Calculated properties

According to r2SCAN, Ir2LuTi2 in No. 139 has an electronic DOS in a window of about ±0.2 eV centered on the Fermi energy of 0.862 states/eV per atom.
At the PET-OMAD-S (machine-learned potential) level, Ta11W in No. 65 (+4.5% (001) biaxial strain) shows a V/N of 18.0 Å³/atom.
According to HSEsol, AgCo7Ta4 in No. 166 has an electronic DOS in a window of about ±0.4 eV centered on the Fermi energy of 0.543 states/eV per atom, a degree of spin polarisation around EF of 14.14 % and a highest spin magnetic moment among all atomic sites of 2.101 Bohr magnetons.
According to LDA, C6H21GaN3P in No. 9 (remark: doubtful: it includes the strain energy of another functional's geometry) has a formation energy from the elements of -0.22 eV atom⁻¹.